Calculated properties

Within HSE06 (partly with r2SCAN force constants) + T-matrix and Boltzmann transport, Er on In's site in bixbyite In2O3 [Ia-3] (C2-symmetric In site, charge +2, no free-carrier scattering, 1e20 defects/cm³) (remark: the same calculation in r2SCAN missed its lab check on dopants that give free carriers; the defect's scattering is probably a little low) is found to have a lattice thermal conductivity κ_L at 300 K including only the force-constant perturbation of the defect of 11.1 W/(m·K). An arsenic-on-oxygen substitution in monoclinic HfO2 (1×10²⁰ cm⁻³ defects of net charge +1, arsenic displaced on relaxation to a quasi-interstitial position by the empty threefold oxygen site, scattering by free electrons and holes omitted, a-axis shortest and c-axis longest) was studied in r2SCAN + T-matrix and Boltzmann transport (remark: this method missed its lab check on dopants that give free carriers; the defect's scattering is probably a little low; the host's anharmonic force constants fit less well than usual), where its lattice thermal conductivity along the a axis at 300 K equals 9.55 W/(m·K), its lattice contribution to the thermal conductivity along [010] at 300 K equals 10.1 W/(m·K) and its lattice contribution to the thermal conductivity normal to both the a and b axes at 300 K equals 8.29 W/(m·K). A manganese-on-silicon substitution in 4H-SiC (4H, Si(k) site, charge state -1, 4 unpaired electrons, free-carrier scattering neglected, directionally averaged) was studied in PBEsol (partly with r2SCAN force constants) + T-matrix and Boltzmann transport (remark: the same calculation in r2SCAN missed its lab check on dopants that give free carriers; the defect's scattering is probably a little low; leaves out scattering by the defect's spin or reorientation; rough, as its electronic state depends on the k-points; rough, as an atom is too loosely held to be harmonic; sensitive to a small gap between the defect's levels), where its κ_L at 300 K with 1 × 10¹⁷ defects/cm³ equals 422 W/(m·K), its phonon thermal conductivity at 300 K and a defect density of 1 × 10¹⁸ cm⁻³ equals 393 W/(m·K), its phonon thermal conductivity at 300 K and a defect density of 1 × 10¹⁹ cm⁻³ equals 261 W/(m·K) and its lattice thermal conductivity κ_L (300 K, 1e20 defects/cm³) equals 84.7 W/(m·K). Interstitial Co in zinc-blende BP [F-43m] (charge +1, 2 unpaired electrons, no free-carrier scattering) was studied in HSE06 (partly with r2SCAN force constants) + T-matrix and Boltzmann transport (remark: the same calculation in r2SCAN missed its lab check on dopants that give free carriers; leaves out scattering by the defect's spin or reorientation; from a small supercell, whose images affect the defect strongly), where its κ_L at 300 K with 1 × 10¹⁷ defects/cm³ equals 532 W/(m·K), its phonon thermal conductivity at 300 K and a defect density of 1 × 10¹⁸ cm⁻³ equals 504 W/(m·K), its phonon thermal conductivity at 300 K and a defect density of 1 × 10¹⁹ cm⁻³ equals 382 W/(m·K), its lattice thermal conductivity κ_L (300 K, 1e20 defects/cm³) equals 190 W/(m·K) and its lattice thermal conductivity κ_L (300 K, 1e21 defects/cm³) equals 65.5 W/(m·K). Within r2SCAN + T-matrix and Boltzmann transport, a magnesium interstitial defect in argutite (GeO2) (q = +2, n_def = 1 × 10²⁰ cm⁻³, no scattering by free carriers) (remark: this method missed its lab check on dopants that give free carriers; the defect's scattering is probably a little low) is found to have a lattice thermal conductivity perpendicular to the c axis at 300 K of 25.9 W/(m·K) and a c-axis lattice thermal conductivity κ_L at 300 K of 49.5 W/(m·K). Mn on Ge's site in diamond-cubic Ge [Fd-3m] (neutral, 3 unpaired electrons) was studied in HSE06 (partly with r2SCAN force constants) + T-matrix and Boltzmann transport (remark: the same calculation in r2SCAN missed its lab check; leaves out scattering by the defect's spin or reorientation; from a small supercell, whose images affect the defect strongly), where its κ_L at 300 K with 1 × 10¹⁷ defects/cm³ equals 66.2 W/(m·K), its phonon thermal conductivity at 300 K and a defect density of 1 × 10¹⁸ cm⁻³ equals 64.3 W/(m·K), its phonon thermal conductivity at 300 K and a defect density of 1 × 10¹⁹ cm⁻³ equals 53.8 W/(m·K), its lattice thermal conductivity κ_L (300 K, 1e20 defects/cm³) equals 30.8 W/(m·K) and its lattice thermal conductivity κ_L (300 K, 1e21 defects/cm³) equals 11.2 W/(m·K). Within r2SCAN + T-matrix and Boltzmann transport, interstitial Si in AlSb [F-43m] (charge +2, no free-carrier scattering) (remark: this method missed its lab check on dopants that give free carriers; the defect's scattering is probably a little low) is found to have a κ_L at 300 K with 1 × 10¹⁷ defects/cm³ of 62.6 W/(m·K), a phonon thermal conductivity at 300 K and a defect density of 1 × 10¹⁸ cm⁻³ of 60.5 W/(m·K), a phonon thermal conductivity at 300 K and a defect density of 1 × 10¹⁹ cm⁻³ of 48.9 W/(m·K), a lattice thermal conductivity κ_L (300 K, 1e20 defects/cm³) of 26.2 W/(m·K) and a lattice thermal conductivity κ_L (300 K, 1e21 defects/cm³) of 11.3 W/(m·K). A hydrogen-on-oxygen substitution in monoclinic ZrO2 (3-fold O site, q = -1, 1e20 cm⁻³ defects, no phonon-carrier scattering, isotropic average) was studied in HSE06 (partly with r2SCAN force constants) + T-matrix and Boltzmann transport (remark: the same calculation in r2SCAN missed its lab check on dopants that give free carriers; the change in the bonds probably reaches beyond the atoms calculated; the host's anharmonic force constants fit less well than usual), where its κ_lat at 300 K with the defects modeled as pure mass disorder equals 10.6 W/(m·K). Within r2SCAN + T-matrix and Boltzmann transport, an erbium-on-zinc substitution in ZnInGaO4 [No. 160] (ordered host, 1×10²⁰ defects per cm³ in charge state +1, excluding free-carrier scattering) (remark: this method missed its lab check on dopants that give free carriers; the defect's scattering is probably a little low; the real, disordered material conducts heat much less well) is found to have a c-axis lattice thermal conductivity κ_L at 300 K of 13.3 W/(m·K). Te on C's site in C [Fd-3m] (charge +1, 1 unpaired electron, no free-carrier scattering, 1e20 defects/cm³) was studied in HSE06 (partly with r2SCAN force constants) + T-matrix and Boltzmann transport (remark: the same calculation in r2SCAN missed its lab check on dopants that give free carriers; leaves out scattering by the defect's spin or reorientation; from a small supercell, whose images affect the defect strongly), where its κ_lat at 300 K with the defects modeled as pure mass disorder equals 557 W/(m·K) and its lattice thermal conductivity κ_L at 300 K including only the force-constant perturbation of the defect equals 472 W/(m·K). Within r2SCAN + T-matrix and Boltzmann transport, a tantalum interstitial defect in diamond cubic Si (defect conc. 1E20/cm3, q = +2, 3 unpaired e⁻, excl. free-carrier scattering) (remark: this method missed its lab check on dopants that give free carriers; leaves out scattering by the defect's spin or reorientation) is found to have a lattice thermal conductivity (T = 300 K, boundary mean free path Λ_b = 20 nm) of 11.0 W/(m·K), a lattice thermal conductivity (T = 300 K, boundary mean free path Λ_b = 100 nm) of 18.3 W/(m·K) and a lattice thermal conductivity (T = 300 K, boundary mean free path Λ_b = 1000 nm) of 25.4 W/(m·K). Within r2SCAN + T-matrix and Boltzmann transport, a lead-on-zinc substitution in wurtzite ZnO [No. 186] (N_defect = 1E+20 cm-3, zero defect charge) (remark: this method missed its lab check) is found to have a lattice thermal conductivity perpendicular to the c axis at 300 K of 23.6 W/(m·K) and a c-axis lattice thermal conductivity κ_L at 300 K of 28.0 W/(m·K). An iron interstitial defect in sapphire (Al2O3) (neutral charge state, spin moment 2 μ_B, orientationally averaged) was studied in HSE06 (partly with r2SCAN force constants) + T-matrix and Boltzmann transport (remark: the same calculation in r2SCAN missed its lab check; leaves out scattering by the defect's spin or reorientation; may not be converged in the phonon mesh), where its κ_L at 300 K with 1 × 10¹⁷ defects/cm³ equals 37.3 W/(m·K), its phonon thermal conductivity at 300 K and a defect density of 1 × 10¹⁸ cm⁻³ equals 37.1 W/(m·K), its phonon thermal conductivity at 300 K and a defect density of 1 × 10¹⁹ cm⁻³ equals 35.1 W/(m·K), its lattice thermal conductivity κ_L (300 K, 1e20 defects/cm³) equals 25.5 W/(m·K) and its lattice thermal conductivity κ_L (300 K, 1e21 defects/cm³) equals 11.3 W/(m·K). Within r2SCAN + T-matrix and Boltzmann transport, a nickel-on-gallium substitution in β-Ga2O3 (octahedral Ga site, +1 charge state, free-carrier scattering neglected, defect concentration 1×10²⁰ cm⁻³, directionally averaged) (remark: this method missed its lab check on dopants that give free carriers; the defect's scattering is probably a little low; the change in the bonds probably reaches beyond the atoms calculated) is found to have a lattice thermal conductivity (T = 300 K, boundary mean free path Λ_b = 20 nm) of 5.76 W/(m·K), a lattice thermal conductivity (T = 300 K, boundary mean free path Λ_b = 100 nm) of 9.44 W/(m·K) and a lattice thermal conductivity (T = 300 K, boundary mean free path Λ_b = 1000 nm) of 14.4 W/(m·K). Within r2SCAN + T-matrix and Boltzmann transport, a sodium-on-gallium substitution in zincblende GaSb (charge state -2, off-site Na (interstitial–vacancy-like), free-carrier scattering neglected, defect concentration 1×10²⁰ cm⁻³) (remark: this method missed its lab check on dopants that give free carriers; the defect's scattering is probably a little low) is found to have a lattice thermal conductivity (T = 300 K, boundary mean free path Λ_b = 20 nm) of 2.76 W/(m·K), a lattice thermal conductivity (T = 300 K, boundary mean free path Λ_b = 100 nm) of 4.55 W/(m·K) and a lattice thermal conductivity (T = 300 K, boundary mean free path Λ_b = 1000 nm) of 7.43 W/(m·K). Interstitial Mo in cubic BAs [F-43m] (neutral, 1e20 defects/cm³) was studied in r2SCAN + T-matrix and Boltzmann transport (remark: this method missed its lab check), where its lattice thermal conductivity (T = 300 K, boundary mean free path Λ_b = 20 nm) equals 13.5 W/(m·K), its lattice thermal conductivity (T = 300 K, boundary mean free path Λ_b = 100 nm) equals 25.9 W/(m·K) and its lattice thermal conductivity (T = 300 K, boundary mean free path Λ_b = 1000 nm) equals 40.8 W/(m·K). Interstitial B in zinc-blende GaAs [F-43m] (charge -1, no free-carrier scattering, 1e20 defects/cm³) was studied in PBEsol (partly with r2SCAN force constants) + T-matrix and Boltzmann transport (remark: the same calculation in r2SCAN missed its lab check on dopants that give free carriers; the defect's scattering is probably a little low; from a small supercell, whose images affect the defect strongly), where its lattice thermal conductivity (T = 300 K, boundary mean free path Λ_b = 20 nm) equals 3.82 W/(m·K), its lattice thermal conductivity (T = 300 K, boundary mean free path Λ_b = 100 nm) equals 5.97 W/(m·K) and its lattice thermal conductivity (T = 300 K, boundary mean free path Λ_b = 1000 nm) equals 8.73 W/(m·K). Within r2SCAN + T-matrix and Boltzmann transport, a beryllium-on-tin substitution in cassiterite (SnO2) (charge state -2, off-center Be, free-carrier scattering neglected, defect concentration 1×10²⁰ cm⁻³) (remark: this method missed its lab check on dopants that give free carriers; the defect's scattering is probably a little low) is found to have a lattice thermal conductivity perpendicular to the c axis at 300 K of 24.4 W/(m·K) and a c-axis lattice thermal conductivity κ_L at 300 K of 34.8 W/(m·K). A vacant Te lattice site in sphalerite ZnTe (q = +2, n_def = 1 × 10²⁰ cm⁻³, no scattering by free carriers) was studied in r2SCAN + T-matrix and Boltzmann transport (remark: this method missed its lab check on dopants that give free carriers; the defect's scattering is probably a little low; a lower structure may have been missed; this charge state may not be the stable one), where its lattice thermal conductivity (T = 300 K, boundary mean free path Λ_b = 20 nm) equals 1.97 W/(m·K), its lattice thermal conductivity (T = 300 K, boundary mean free path Λ_b = 100 nm) equals 3.21 W/(m·K) and its lattice thermal conductivity (T = 300 K, boundary mean free path Λ_b = 1000 nm) equals 4.92 W/(m·K). Within HSE06 (partly with r2SCAN force constants) + T-matrix and Boltzmann transport, a platinum-on-aluminum substitution in w-AlN (charge state +1, 2 unpaired electrons, free-carrier scattering neglected, defect concentration 1 × 10²⁰ cm⁻³, directionally averaged) (remark: the same calculation in r2SCAN missed its lab check on dopants that give free carriers; leaves out scattering by the defect's spin or reorientation) is found to have a κ_lat at 300 K with the defects modeled as pure mass disorder of 119 W/(m·K). A hafnium-on-silicon substitution in beta-Si3N4 [No. 176] (defect charge -2, conc. 1E20 cm-3, w/o free-carrier scattering, directional avg.) was studied in PBEsol (partly with r2SCAN force constants) + T-matrix and Boltzmann transport (remark: the same calculation in r2SCAN missed its lab check on dopants that give free carriers; the defect's scattering is probably a little low; this method makes the pure crystal's conductivity far too high), where its lattice thermal conductivity (T = 300 K, boundary mean free path Λ_b = 20 nm) equals 13.4 W/(m·K), its lattice thermal conductivity (T = 300 K, boundary mean free path Λ_b = 100 nm) equals 20.5 W/(m·K) and its lattice thermal conductivity (T = 300 K, boundary mean free path Λ_b = 1000 nm) equals 27.7 W/(m·K). A fluorine interstitial defect in wurtzite GaN (q = +1, without phonon-carrier scattering, orientational average) was studied in r2SCAN + T-matrix and Boltzmann transport (remark: this method missed its lab check on dopants that give free carriers; the defect's scattering is probably a little low; rough, as an atom is too loosely held to be harmonic; its structure depends on the supercell's size), where its κ_L at 300 K with 1 × 10¹⁷ defects/cm³ equals 240 W/(m·K), its phonon thermal conductivity at 300 K and a defect density of 1 × 10¹⁸ cm⁻³ equals 235 W/(m·K), its phonon thermal conductivity at 300 K and a defect density of 1 × 10¹⁹ cm⁻³ equals 201 W/(m·K), its lattice thermal conductivity κ_L (300 K, 1e20 defects/cm³) equals 104 W/(m·K) and its lattice thermal conductivity κ_L (300 K, 1e21 defects/cm³) equals 29.8 W/(m·K). An iron interstitial defect in c-BN (net charge -1, 1 unpaired e⁻, 1E20 defects/cc, free-carrier scattering omitted) was studied in HSE06 (partly with r2SCAN force constants) + T-matrix and Boltzmann transport (remark: the same calculation in r2SCAN missed its lab check on dopants that give free carriers; the defect's scattering is probably a little low; leaves out scattering by the defect's spin or reorientation; may not be converged in the phonon mesh; from a small supercell, whose images affect the defect strongly), where its phonon thermal conductivity at 300 K including only the defect's force-constant perturbation and not its mass equals 305 W/(m·K). Interstitial N in zinc-blende GeSi [F-43m] (ordered model, charge +1, no free-carrier scattering) was studied in PBEsol (partly with r2SCAN force constants) + T-matrix and Boltzmann transport (remark: the same calculation in r2SCAN missed its lab check on dopants that give free carriers; rough, as its electronic state depends on the k-points; the real, disordered material conducts heat much less well; rough, as an atom is too loosely held to be harmonic; the force constants are rough), where its κ_L at 300 K with 1 × 10¹⁷ defects/cm³ equals 108 W/(m·K), its phonon thermal conductivity at 300 K and a defect density of 1 × 10¹⁸ cm⁻³ equals 102 W/(m·K), its phonon thermal conductivity at 300 K and a defect density of 1 × 10¹⁹ cm⁻³ equals 77.9 W/(m·K), its lattice thermal conductivity κ_L (300 K, 1e20 defects/cm³) equals 35.2 W/(m·K) and its lattice thermal conductivity κ_L (300 K, 1e21 defects/cm³) equals 11.9 W/(m·K). A tantalum-on-aluminum substitution in B3 AlP (q = +2, without phonon-carrier scattering) was studied in r2SCAN + T-matrix and Boltzmann transport (remark: this method missed its lab check on dopants that give free carriers; the defect's scattering is probably a little low), where its κ_L at 300 K with 1 × 10¹⁷ defects/cm³ equals 105 W/(m·K), its phonon thermal conductivity at 300 K and a defect density of 1 × 10¹⁸ cm⁻³ equals 97.4 W/(m·K), its phonon thermal conductivity at 300 K and a defect density of 1 × 10¹⁹ cm⁻³ equals 73.6 W/(m·K), its lattice thermal conductivity κ_L (300 K, 1e20 defects/cm³) equals 32.5 W/(m·K) and its lattice thermal conductivity κ_L (300 K, 1e21 defects/cm³) equals 9.12 W/(m·K). A zirconium-on-magnesium substitution in rocksalt MgO (net charge: +1, unpaired electrons: 1, free-carrier scattering omitted) was studied in PBEsol (partly with r2SCAN force constants) + T-matrix and Boltzmann transport (remark: the same calculation in r2SCAN missed its lab check on dopants that give free carriers; the defect's scattering is probably a little low; leaves out scattering by the defect's spin or reorientation; sensitive to a small gap between the defect's levels), where its κ_L at 300 K with 1 × 10¹⁷ defects/cm³ equals 54.2 W/(m·K), its phonon thermal conductivity at 300 K and a defect density of 1 × 10¹⁸ cm⁻³ equals 53.9 W/(m·K), its phonon thermal conductivity at 300 K and a defect density of 1 × 10¹⁹ cm⁻³ equals 51.3 W/(m·K), its lattice thermal conductivity κ_L (300 K, 1e20 defects/cm³) equals 38.4 W/(m·K) and its lattice thermal conductivity κ_L (300 K, 1e21 defects/cm³) equals 17.4 W/(m·K). Within r2SCAN + T-matrix and Boltzmann transport, a chromium-on-gallium substitution in zincblende GaP [No. 216] (defect conc. 1E20/cm3, q = -1, 4 unpaired e⁻, excl. free-carrier scattering) (remark: this method missed its lab check on dopants that give free carriers; leaves out scattering by the defect's spin or reorientation; rough, as its electronic state depends on the k-points) is found to have a κ_lat at 300 K with the defects modeled as pure mass disorder of 95.4 W/(m·K).